Computed values

[GGA-PBEsol] Sc-Ag-Ga compound ScAgGa (P6̄2m): electronic DOS in a window of about ±0.2 eV centered on the Fermi energy = 0.468 states/eV per atom
[GGA-PBEsol] MgAu2AgAl2 (P-3m1), (10-10) surface, 15.5 Å film: specific surface energy = 1.3 J m⁻²
[MACE-MPA-0 (machine-learned potential)] Sr₂LaSc₃Sn₂O₁₂ (R3): enthalpy of formation = -3.0 eV atom⁻¹
[LDA (VWN)] barium calcium fluoride (Ba₃CaF₈) (I4/mmm), neutral Ca on the Ba site (site 1 of 2), 24-atom cell: calculated max. energy gap near EF = 5.839 eV, calculated highest occupied to lowest unoccupied eigenvalue gap = 5.839 eV
[r2SCAN+SOC] Bi2AsTe (R-3m), (10-10) surface, 7.8 Å film: work function Φ = 4.4 eV
[r²SCAN] Sr₃SiCl₂ (C2/m), S dopant on a Cl site, 1 in 10: unit-cell parameter a = 7.612 Å, length of lattice vector b = 13.54 Å, unit-cell parameter c = 4.436 Å, average bond length at the dopant site (6 nearest neighbors) = 3.056 Å, relative change in volume per atom = -1.291 %
[r²SCAN] zinc molybdenum oxide (ZnMoO₄) (P2/c), vanadium dopant on a Zn site, 1 in 4: unit-cell parameter a = 4.655 Å, length of lattice vector b = 5.706 Å, unit-cell parameter c = 4.895 Å, average bond length at the dopant site (6 nearest neighbors) = 2.032 Å, relative change in volume per atom = -0.557 %
[HSE12s] CaCo₂BP (100) surface (I4mm), 7.2 Å film: work function Φ = 4.1 eV